Crystal	Symmetry	System	Functional	Remark	E_surf [J m⁻²]
wurtzite CdSe	P63mc	(10-10) surface, 14.9 Å film	DFT-PBE	doubtful: it includes the strain energy of another functional's geometry	0.23
ZrTi2N3	P-3m1	(10-10) surface, 10.6 Å film	PET-OMAD-S (machine-learned potential)	-	2.94
Mg3Au	P63/mmc	(0001) surface, 8.6 Å film	DFT-PBE	-	0.83
InSc2N3	Immm	(010) surface, 4.5 Å film	DFT-PBEsol	-	1.08